* amorphous In-Ga-Zn-O (In:Ga:Zn = 1:3:6), O atom (bonded to 1 Ga and 3 Zn; 2.99 Å from the defect) at an O vacancy holding one H (charge +1; as H on metal; the missing O was bonded to 2 Ga and 2 Zn; nearest metals Ga at 1.8 Å, Ga at 2.3 Å, Zn at 2.3 Å, Zn at 2.5 Å and Zn at 3.2 Å): HSE06 on r2SCAN geometries (remark: such values missed their lab check; a learned potential made the glass) C_Q (e²qQ/h) of ¹⁷O -2.57 MHz
* InGaZnO₄ (amorphous), O atom (bonded to 1 In and 2 Zn; to 2 In and 2 Zn without the defect; 2.67 Å from the defect) at interstitial H (charge -1; as H on metal; nearest metals Zn at 1.8 Å, In at 1.8 Å, In at 2.6 Å, In at 3.2 Å and Ga at 3.3 Å): HSE06 on r2SCAN geometries (remark: such values missed their lab check; a learned potential made the glass; usually not the lowest form at this charge; includes a lasting rearrangement of the glass) C_Q (e²qQ/h) of ¹⁷O 4.33 MHz
* amorphous In-Ga-Zn oxide (In:Ga:Zn = 2:1:1), O atom (bonded to 2 In and 1 Ga; 3.18 Å from the defect) at an O vacancy (charge +2; the missing O was bonded to 1 In, 1 Ga and 1 Zn; nearest metals Ga at 2.1 Å, Zn at 2.1 Å, In at 2.3 Å, In at 3.7 Å and In at 3.8 Å): LAK on r2SCAN geometries (remark: such values missed their lab check; a learned potential made the glass) C_Q (e²qQ/h) of ¹⁷O 5.28 MHz
* amorphous In-Ga-Zn oxide (In:Ga:Zn = 3:1:2), O atom (bonded to 2 In and 1 Ga; 3.44 Å from the defect) at an O vacancy (charge +2; the missing O was bonded to 1 In and 3 Zn; nearest metals Zn at 2.2 Å, In at 2.3 Å, Zn at 2.5 Å, Zn at 2.5 Å and Zn at 3.4 Å): HSE06 on r2SCAN geometries (remark: such values missed their lab check; a learned potential made the glass) C_Q (e²qQ/h) of ¹⁷O 6.12 MHz
* amorphous In-Zn oxide (In:Zn = 1:1), O atom (bonded to 2 In and 2 Zn; 3.31 Å from the defect) at an O vacancy (charge +2; the missing O was bonded to 1 In and 3 Zn; nearest metals Zn at 1.9 Å, In at 2.1 Å, Zn at 2.2 Å, Zn at 3.1 Å and Zn at 3.2 Å): LAK on r2SCAN geometries (remark: such values missed their lab check; a learned potential made the glass) C_Q (e²qQ/h) of ¹⁷O 3.33 MHz
* amorphous In-Ga-Zn-O (In:Ga:Zn = 5:1:3), O atom (bonded to 2 In and 2 Zn; to 1 In and 2 Zn without the defect; 3.45 Å from the defect) at an O vacancy (charge +2; the missing O was bonded to 1 Ga and 2 Zn; nearest metals Zn at 2.4 Å, Ga at 2.5 Å, Zn at 2.7 Å, Zn at 3.0 Å and Zn at 3.4 Å): LAK on r2SCAN geometries (remark: such values missed their lab check; a learned potential made the glass; includes a lasting rearrangement of the glass) C_Q (e²qQ/h) of ¹⁷O -2.37 MHz
* amorphous In-Ga-Zn-O (In:Ga:Zn = 2:2:1), O atom (neighbours Zn at 1.91 Å (which has 4 O), Ga at 2.00 Å (5 O), Zn at 2.06 Å (5 O), In at 2.18 Å (5 O); 2.69 Å from the defect) at interstitial H (charge -1; as H on metal; nearest metals In at 1.9 Å, In at 1.9 Å, Zn at 3.0 Å, Ga at 3.3 Å and In at 3.4 Å): LAK on r2SCAN geometries (remark: such values missed their lab check; a learned potential made the glass; usually not the lowest form at this charge) C_Q (e²qQ/h) of ¹⁷O 2.08 MHz, quadrupolar asymmetry parameter ηQ 0.40
* amorphous In-Ga-Zn oxide (In:Ga:Zn = 3:1:1), O atom (bonded to 2 In and 2 Zn at 2.08 to 2.13 Å), defect-free, quenched sample 4: r2SCAN with semicore states (remark: such values missed their lab check; a learned potential made the glass) C_Q (e²qQ/h) of ¹⁷O 4.25 MHz
* amorphous gallium-zinc oxide (1:2 Ga:Zn), O atom (bonded to 1 Ga and 3 Zn; 2.78 Å from the defect) at an O vacancy (charge +2; the missing O was bonded to 1 Ga and 2 Zn; nearest metals Zn at 2.5 Å, Zn at 2.5 Å, Ga at 2.9 Å, Ga at 3.1 Å and Ga at 3.4 Å): HSE06 on r2SCAN geometries (remark: such values missed their lab check; a learned potential made the glass; includes a lasting rearrangement of the glass) C_Q (e²qQ/h) of ¹⁷O -2.90 MHz
* amorphous In-Ga-Zn-O (In:Ga:Zn = 1:1:4), O atom (bonded to 1 Ga and 3 Zn; 2.90 Å from the defect) at an O vacancy holding one H (charge +1; as H on metal; the missing O was bonded to 1 In and 3 Zn; nearest metals Zn at 1.7 Å, Zn at 1.9 Å, In at 2.2 Å, Zn at 2.5 Å and Ga at 3.6 Å): r²SCAN (remark: such values missed their lab check; a learned potential made the glass) C_Q (e²qQ/h) of ¹⁷O -3.22 MHz, quadrupolar asymmetry parameter ηQ 0.20
* Ga₂O₃ (amorphous), O atom (bonded to 3 Ga at 1.82 to 1.89 Å), sample 4, generated by quenching, no defect introduced: r²SCAN (remark: such values missed their lab check; a learned potential made the glass) C_Q (e²qQ/h) of ¹⁷O 5.05 MHz, quadrupolar asymmetry parameter ηQ 0.33